SrTiVO5 (C2/c) | r2SCAN+U | DOS effective mass md* of the conduction band 0.79 m0 | effective density of states in the conduction band at 300 K 1.8e+19 cm^-3 | energy of the next same-spin conduction band above the lowest conduction band 0.44 eV | spin splitting between the conduction band edges 0.45 eV | mh* 2.6 m0 | hole DOS mass mdh 2.0 m0
C14H26CdN2O14S2 (P-1, No. 2) | r2SCAN+rVV10 | average QTAIM atomic volume of N 15.1 Å^3 | average QTAIM atomic volume of H 3.5 Å^3 | average QTAIM atomic volume of Cd 14.7 Å^3 | average QTAIM atomic volume of C 10.5 Å^3 | average QTAIM atomic volume of O 17.8 Å^3 | average QTAIM atomic volume of S 5.1 Å^3
SnU3Tl3S8 (R-3m, No. 166) | r2SCAN+rVV10 | spontaneous magnetization 0.19 T | spin polarization P at the Fermi energy 100 %
α-NbO2 (I41/a) | HSE06 | calculated minimum direct band gap 1.64 eV | calculated band gap in the presence of spin-orbit coupling 1.49 eV [observed: band gap 0.88 eV]